bare Ir(111) slab, O atom (bonded to C and Ir; one of 3 alike) of intact adsorbed Ir(acac)3, 0.63 nm⁻² coverage | r2SCAN on r2SCAN+rVV10 geometries (remark: a charge-transfer final state, so the main line may lie higher) | Bader atomic charge q(O) in the core-hole final state, hole charge counted -0.71 e | number of electrons gained by the adsorbate on core-hole formation from Bader analysis, which overestimates the charge transfer 0.83
B1 MgO, Co substituting for Mg (CoMg), charge -1, spin 1, about Oh symmetry, nucleus: Mg with 6 O at 2.01 to 2.11 Å, 4.22 Å from the atom with the most spin, mean of 6 alike | HSE06 (remark: the isotropic part lacks core polarization) | ²⁵Mg principal hyperfine coupling constant of smallest magnitude -0.89 MHz | intermediate-magnitude principal value of the ²⁵Mg hyperfine tensor -0.89 MHz | largest-magnitude principal value of the ²⁵Mg hyperfine tensor -1.24 MHz
bare Mo(110), band of the symmetric C-H stretch of CH3 bonded to three Mo (one mode per cell) at the reacting site after the step NMe2* → NMe* + CH3* (earlier: NMe2 is adsorbed alone), 1.1 nm² cell | PBEsol (remark: the product may have lower forms) | mean length of the bonds involved in the stretch 1.137 Å
surface-hydroxylated m-ZrO2(-111) (4.5 OH_br/nm²), surface O atom (bonded to H and Zr, and to Zr of the adsorbate; 0.4 Å above the adsorbate-free surface's top heavy atom) beside intact adsorbed ZrCp(NMe2)3, 0.75 nm⁻² coverage | HSE06 ΔSCF on r2SCAN+rVV10 geometries (remark: its lab check passed, but had no case like this; partly dissociated, with a bond stretched by over 18%; a bond of the surface opens) | O 1s binding energy (referenced to the vacuum level of the adsorbate-free surface, calibrated to one measured line) 535.90 eV | O 1s core-level shift with respect to the substrate line 1.27 eV
splitting of the Si–Si bond of the Si model cluster SiH3-SiH3 on reaction with the OH⁻ anion under aqueous conditions, plus 2 explicit H2O, etchant conc. 1 M, proceeding associatively | ωB97M-V/C-PCM//B3LYP-D4 (remark: this method missed its lab check) | ΔGRC relative to isolated reactants (T = 25 °C) 34.6 kJ mol⁻¹ | Gibbs free energy of the first transition state (Si-O bond formation) relative to the separated reactants at 25 °C 29.4 kJ mol⁻¹ | Gibbs free energy at 25 °C of adduct intermediate Int1 referenced to the infinitely separated reactants 13.7 kJ mol⁻¹ | Gibbs energy of the 2nd intermediate with respect to the infinitely separated reactants at 25 °C (bond ruptured, new group attached to the centre) -2.0 kJ mol⁻¹ | Gibbs free energy of TS3 (H transfer) relative to the separated reactants at 25 °C 1.9 kJ mol⁻¹ | product-complex free energy at 25 °C, referenced to the free reactants -90.0 kJ mol⁻¹
adsorbed 2-atom Au cluster on hydroxylated monoclinic-phase HfO2(-111) carrying 2.3 terminal and 2.3 bridging OH per nm², most stable configuration found, no reaction with the surface | PBEsol (remark: the same calculation in r2SCAN+rVV10 missed its lab check) | binding energy per atom relative to isolated adatoms (positive = bound) 1.36 eV | energy to remove one atom from the cluster as an isolated adatom 2.73 eV | E_form per atom (vs. bulk metal) 1.35 eV | binding energy per atom relative to free atoms (positive = bound) 2.39 eV
gaseous In(OiPr), name: isopropoxoindium | binary-encounter-Bethe (BEB) theory on G0W0 levels//ωB97X-D3(BJ) (remark: not checked against measurements) | electron energy at the peak of the ionisation cross section 76 eV
MoP (P-6m2), Ga on P's site | RPBE on r2SCAN geometries (remark: not checked against measurements) | Ga impurity formation energy, referenced to bulk Ga and bulk P 1.49 eV